## In4Ga2AsSb5 (P3m1), Pb substituting for In (site 2 of 4), 1 in 12
DFT-LDA results
remark: doubtful
energy of substitution: 0.76 eV

## tetragonal ZrHf4N4 (I4/m, tetragonal), Ti-on-Hf substitution, 1 in 16
DFT (PBEsol) results
energy of substitution: 0.07 eV

## tetragonal AlCs2F5 (P4/mmm, tetragonal), Ga-on-Al substitution, 1 in 4
DFT (PBEsol) results
energy of substitution: 3.50 eV

## rhombohedral LaGaO3 (R-3c), Cd substituting for Ga, 1 in 6
DFT (PBEsol) results
energy of substitution: 4.56 eV

## SbTe (P-3m1), I substituting for Te (site 2 of 3), 1 in 24
PET-OMat-S+D3(BJ) (machine-learned potential) results
energy of substitution: -0.20 eV

## Mg3Zn5S8 (P3m1), P substituting for S (site 5 of 8), 1 in 24
MACE-MPA-0+D3(BJ) (machine-learned potential) results
energy of substitution: 3.07 eV

## monoclinic Y5S7 (C2/m, monoclinic), Se-on-S substitution (site 2 of 4), 1 in 21
rev-vdW-DF2 results
remark: doubtful: it includes the strain energy of another functional's geometry
energy of substitution: 0.75 eV

## tetragonal InCd6CuO8 (P-42m, tetragonal), Ga-on-Cd substitution (site 3 of 3), 1 in 12
r2SCAN meta-GGA results
energy of substitution: -2.09 eV